First-principles data

At the r2SCAN meta-GGA level, Mg16Co15PtGe16 (I-42m) shows a bulk modulus of 87 GPa.